DFT results

1. (001)-oriented TlInCl2 surface (P4mm): r2SCAN+rVV10 surface energy 0.30 J/m2
2. NaPt8 (P3m1): r2SCAN meta-GGA ΔH_f -0.09 eV/atom
3. BaZr4Ti22Tc24 (P4/mmm): r2SCAN meta-GGA ΔH_f -0.45 eV/atom
4. (111)-oriented Tm5Ru2 surface (C2/c): r2SCAN meta-GGA surface energy 1.15 J/m2
5. HfGe2N4 (P4122), (110) surface: r2SCAN meta-GGA ionization energy 4.85 eV
6. (2-1-11)-oriented HgCd2F6 surface (P3_112): r2SCAN+rVV10 surface energy 0.58 J/m2
7. GdAgMg8Hg22Te32 (Cm): r2SCAN+rVV10 crystal density 6.82 g/cm^3, formation energy with respect to competing phases 26 meV per atom, atomization energy per atom 2.26 eV/atom
8. LaInS2 (P6_3/mmc): r2SCAN+rVV10 G 18 GPa, E 47 GPa
9. ThRh2Ge2 (I4/mmm), (105) surface: r2SCAN meta-GGA surface energy 1.23 J/m2
10. (100)-oriented W5ReSi12 surface (Cmme): the study of adsorption in HSE06 (starting from r2SCAN's structures) (remark: on one of two sides that nearly tie) adsorption energy E_ads of H at the HSE06 level -0.67 eV, adsorption energy E_ads of Cl at the HSE06 level -1.27 eV, hydrogen adsorption energy minus chlorine adsorption energy with the HSE06 hybrid functional 0.59 eV
11. SrZn2F6 (P-31m): r2SCAN meta-GGA magnetic moment per atom 0.00 μ_B/atom
12. W4Pt2C3 (P6_3/mmc): r2SCAN meta-GGA cell volume per atom 12.2 Å3/atom